Computed values

We ran PBE on CoO3Ti (space group R-3) (+3% biaxial strain in (10-10), no Poisson relaxation) and found that its mean nearest-neighbour distance is 1.931 Å, its distance from titanium to the closest atom in its first coordination shell is 1.885 Å and its longest Ti bond length in the first coordination shell is 2.177 Å.

We ran PBE on cubic SbTi3 (-3% [110] uniaxial strain, lateral dimensions fixed) and found that its mean nearest-neighbour distance is 2.649 Å, its distance from titanium to the closest atom in its first coordination shell is 2.559 Å and its longest Ti bond length in the first coordination shell is 3.211 Å.